DFT results

α-ZrI2, two-dimensional structure, 2 layers
functional: HSE06+D3
VBM depth below vacuum: 4.39 eV

Cs2K4I5Br (Amm2)
functional: r2SCAN
volumetric mass density: 3.212 g/cm3
average nearest-neighbor distance ⟨dNN⟩: 3.500 Å
unit-cell parameter a: 7.360 Å
b lattice parameter: 7.359 Å
c-axis lattice parameter: 21.70 Å
average nearest-neighbor distance around Br (CN = 6): 3.601 Å

YRhAuAg (Pmmm), Li substituting for Ag, 1 in 8
functional: PBEsol
substitution energy: -0.16 eV

Cs3CuF6 (#2)
functional: r2SCAN
unit-cell parameter a: 6.512 Å
b lattice parameter: 6.537 Å
c-axis lattice parameter: 6.636 Å

Cs2PbF2Cl2 (#139)
functional: LDA
hole effective mass (harmonic mean over directions): 0.674 m_0

corundum-type Ti2O3 (R-3c)
functional: WC
remark: doubtful: the average over energy may be far from the value at the Fermi level itself, and can even change the other way
near-Fermi-level density of states (DOS, window half-width ≈ 0.4 eV): 0.587 states/eV per atom

CrMn3Ni2 (#38)
functional: PBEsol
near-Fermi-level density of states (DOS, window half-width ≈ 0.4 eV): 1.311 states/eV per atom

MnAl (#123)
functional: HSE06
near-Fermi-level density of states (DOS, window half-width ≈ 0.4 eV): 0.381 states/eV per atom
spin polarisation near the Fermi level: -44.03 %
highest spin moment of any atom: 3.886 μ_B
experimental value: MnAl (τ, P4/mmm): ordered moment 1.94 μB (for Mn)

PtBi2 (P-3m1)
functional: TM
near-Fermi-level density of states (DOS, window half-width ≈ 0.4 eV): 0.562 states/eV per atom

Y4PdCu2Zn (#166)
functional: PBEsol
near-Fermi-level density of states (DOS, window half-width ≈ 0.2 eV): 0.612 states/eV per atom
Hill shear modulus: 36.94 GPa
E_VRH: 96.11 GPa
elastic stiffness coefficient c11: 130.6 GPa
elastic stiffness coefficient c12: 57.33 GPa
elastic stiffness coefficient c13: 53.40 GPa

Co8Pt (#139)
functional: EAM (force field)
volume per atom: 11.4 Å³/atom

Ta2W (P-3m1), (10-11) surface, 9.2 Å film
functional: LDA
remark: doubtful: it includes the strain energy of another functional's geometry
surface formation energy: 3.64 J m⁻²

Ir4Cu (#87)
functional: HSE06
near-Fermi-level density of states (DOS, window half-width ≈ 0.4 eV): 0.636 states/eV per atom
Hill shear modulus: 185.2 GPa
E_VRH: 469.7 GPa
elastic stiffness coefficient c11: 542.9 GPa
elastic stiffness coefficient c12: 233.7 GPa
elastic stiffness coefficient c13: 239.7 GPa

Na2AgAsS4 (#31)
functional: r2SCAN
hole effective mass (harmonic mean over directions): 1.196 m_0
median optical transition energy: 6.141 eV
mixing energy relative to Ag3AsS4 and Na3AsS4 in the Pmn21 structure: 7.341 meV atom⁻¹

SrBi2O6 (#193), neutral bismuth vacancy defect, 36-atom cell
functional: HSE06
calculated largest gap near EF: 1.016 eV
calculated gap between the highest occupied and lowest unoccupied levels: 1.016 eV
total magnetization of the cell: 5 μ_B
highest spin moment of any atom: 0.792 μ_B
experimental value: undoped SrBi2O6 (P-31m): optical gap 2.0 eV (diffuse reflectance)

ZnInGeN3 (#4), gallium on the germanium site, 1 in 6
functional: r2SCAN
unit-cell parameter a: 5.716 Å
b lattice parameter: 5.333 Å
c-axis lattice parameter: 5.735 Å
mean dopant-site bond length (CN = 4): 1.934 Å
volume change per atom: 0.232 %

YSc2GaN4 (#160), neutral yttrium antisite on the scandium site (site 3 of 4), 48-atom cell
functional: HSE06
mean radial shift ⟨Δr⟩ of the defect's first neighbours (negative if inward): 0.084 Å
maximum host-atom displacement: 0.086 Å

ordered Sc0.5Ga0.25Al0.25N (#1)
functional: PET-MAD-S 1.6 (machine-learned potential)
volume per atom: 10.1 Å³/atom

YCoF5 (#15), oxygen on the fluorine site (2-fold site), 1 in 20
functional: r2SCAN
unit-cell parameter a: 8.914 Å
b lattice parameter: 6.654 Å
c-axis lattice parameter: 7.502 Å
mean dopant-site bond length (CN = 2): 1.942 Å
volume change per atom: -0.747 %

Cu4ZrS4 (#121)
functional: MS0
electron effective mass m*: 0.54 m_0

Ca2Cu3Ga (#194), neutral calcium antisite on the gallium site, 36-atom cell, from the pure elements
functional: HSE06
remark: doubtful: it includes the strain energy of another functional's geometry
formation energy: 3.26 eV

LaIrAl3 (I4mm), (100) surface, 6.4 Å film
functional: LDA (VWN)
calculated band-gap energy: 0.00 eV

Y2Mn3FeGe4 (#21)
functional: SevenNet-0 (machine-learned potential)
bulk modulus B0: 97 GPa

MoMnAs (#216)
functional: r2SCAN
heat of formation: -0.12 eV/atom

VCr2CoRh4 (#139)
functional: PBEsol
remark: doubtful
volume per atom: 12.5 Å³/atom

Mg3Y4Bi(11-20) surface (#166), 10.6 Å film
functional: HSE12s
remark: doubtful: it includes the strain energy of another functional's geometry
surface formation energy: 0.86 J m⁻²

LaRhGa(100) surface (#129), 8.6 Å film
functional: HSE12s
calculated band-gap energy: 0.00 eV

TiNb2TaC4 (#123), neutral carbon vacancy defect (next to 2 Nb, 2 Ta and 2 Ti), 32-atom cell
functional: r2SCAN
near-Fermi-level density of states (DOS, window half-width ≈ 0.4 eV): 0.322 states/eV per atom

Sc2AgGa (#123)
functional: PBEsol
elastic stiffness coefficient c13: 79.99 GPa
elastic stiffness coefficient c33: 115.9 GPa
elastic stiffness coefficient c44: 63.22 GPa
νH: 0.308
polycrystalline P-wave velocity: 4.886 km/s
S-wave velocity of the polycrystalline material: 2.572 km/s

ordered ZnSe0.2Te0.8 (#8)
functional: Stillinger-Weber (force field)
softest optical mode frequency at q = 0 (negative if unstable): 66.90 cm^-1

Rb2Ag2SeTe (P-6m2), Cu substituting for Ag (next to 3 Te), 1 in 8
functional: HSEsol
calculated largest gap near EF: 0.699 eV
calculated gap between the highest occupied and lowest unoccupied levels: 0.699 eV

TiPd2In(10-10) surface (#194), 7.6 Å film
functional: LDA
calculated band-gap energy: 0.00 eV